Computed values

With r²SCAN, we obtain for interstitial Rh in monoclinic HfO2 (P21/c) (charge -1, atom: Hf with 7 O at 2.10 to 2.30 Å and 1 Rh at 2.71 Å, 2.7 Å from the defect) a Hf Bader charge q (ground state) of 2.53 e and a change in Hf Bader charge relative to the perfect crystal of -0.12 e.